First-principles data

According to DFT (r2SCAN), thallium hexafluoroarsenate (space group R-3) has a rms displacement along one axis at 298 K (Tl) of 0.183 Å, a rms displacement along one axis at 298 K (As) of 0.144 Å and a rms displacement along one axis at 298 K (F) of 0.193 Å.
At the r2SCAN+U level, LiNi2P3O10 (space group P21/m) shows a rms displacement along one axis at 298 K (Li) of 0.156 Å, a rms displacement along one axis at 298 K (Ni) of 0.071 Å, a rms displacement along one axis at 298 K (P) of 0.064 Å and a rms displacement along one axis at 298 K (O) of 0.086 Å.
At the DFT (r2SCAN) level, Gd2WO6 (space group P2_12_12_1) shows a rms displacement along one axis at 298 K (Gd) of 0.070 Å, a rms displacement along one axis at 298 K (W) of 0.062 Å and a rms displacement along one axis at 298 K (O) of 0.086 Å.
According to r2SCAN+rVV10, RbAuS (space group Cmcm) has a rms displacement along one axis at 298 K (Rb) of 0.168 Å, a rms displacement along one axis at 298 K (Au) of 0.150 Å and a rms displacement along one axis at 298 K (S) of 0.164 Å.
At the r2SCAN+rVV10 level, TlNbOBr4 (space group C2) shows a rms displacement along one axis at 298 K (Tl) of 0.189 Å, a rms displacement along one axis at 298 K (Nb) of 0.109 Å, a rms displacement along one axis at 298 K (O) of 0.127 Å and a rms displacement along one axis at 298 K (Br) of 0.138 Å.
At the DFT (r2SCAN) level, BiP3O9 (space group P21/c) shows a rms displacement along one axis at 298 K (Bi) of 0.085 Å, a rms displacement along one axis at 298 K (P) of 0.086 Å and a rms displacement along one axis at 298 K (O) of 0.115 Å.
According to DFT (r2SCAN), MoAl5 (space group P6_322) has a rms displacement along one axis at 298 K (Mo) of 0.054 Å and a rms displacement along one axis at 298 K (Al) of 0.074 Å.
According to DFT (r2SCAN), FeSi-type PdGa has a rms displacement along one axis at 298 K (Pd) of 0.079 Å and a rms displacement along one axis at 298 K (Ga) of 0.086 Å.
According to DFT (r2SCAN), Y2Pd2O7 (space group Fd-3m) has a rms displacement along one axis at 298 K (Y) of 0.067 Å, a rms displacement along one axis at 298 K (Pd) of 0.048 Å and a rms displacement along one axis at 298 K (O) of 0.069 Å.
At the DFT (r2SCAN) level, SrVO3Cl (space group Pnma) shows a rms displacement along one axis at 298 K (Sr) of 0.106 Å, a rms displacement along one axis at 298 K (V) of 0.080 Å, a rms displacement along one axis at 298 K (O) of 0.105 Å and a rms displacement along one axis at 298 K (Cl) of 0.113 Å.
At the DFT (r2SCAN) level, diiron silicide (space group P-3m1) shows a rms displacement along one axis at 298 K (Fe) of 0.054 Å and a rms displacement along one axis at 298 K (Si) of 0.061 Å.
At the DFT (r2SCAN) level, Ba2HfO2S2 (space group I4/mmm) shows a rms displacement along one axis at 298 K (Ba) of 0.087 Å, a rms displacement along one axis at 298 K (Hf) of 0.075 Å, a rms displacement along one axis at 298 K (O) of 0.091 Å and a rms displacement along one axis at 298 K (S) of 0.085 Å.
According to DFT (r2SCAN), Cu9SbAs2S12 (space group I-42m) has a rms displacement along one axis at 298 K (Cu) of 0.122 Å, a rms displacement along one axis at 298 K (Sb) of 0.089 Å, a rms displacement along one axis at 298 K (As) of 0.084 Å and a rms displacement along one axis at 298 K (S) of 0.096 Å.
At the DFT (r2SCAN) level, CaAgAs (space group Pnma) shows a rms displacement along one axis at 298 K (Ca) of 0.095 Å, a rms displacement along one axis at 298 K (Ag) of 0.120 Å and a rms displacement along one axis at 298 K (As) of 0.088 Å.
At the r2SCAN+U level, VMoF6 (space group R-3) shows a rms displacement along one axis at 298 K (V) of 0.081 Å, a rms displacement along one axis at 298 K (Mo) of 0.081 Å and a rms displacement along one axis at 298 K (F) of 0.114 Å.
According to r2SCAN+U, SrMoO3 (space group P21/m) has a rms displacement along one axis at 298 K (Sr) of 0.086 Å, a rms displacement along one axis at 298 K (Mo) of 0.053 Å and a rms displacement along one axis at 298 K (O) of 0.088 Å.